First-principles data

With DFT (r2SCAN), we obtain for MoV4 (R-3m, No. 166) (under an applied pressure of 16 GPa) an electronic density of states near the Fermi level (within about 0.2 eV) of 1.238 states/eV per atom.

With rVV10, we obtain for CrTe2 (chromium ditelluride) (Cmcm, No. 63) a volume per atom of 26.1 Å3/atom.

Calculations on BiInO2Sc (I4mm, No. 107) with OFR2 (remark: doubtful: the cell and its end members may not have kept one structure) yield a formation energy referenced to the I4/mmm phases of Sc2BiO2 and In2BiO2 of 7.606 meV atom⁻¹.

With DFT-LDA, we obtain for ZrPdLi (Fmm2) a computed bandgap energy of 0.00 eV.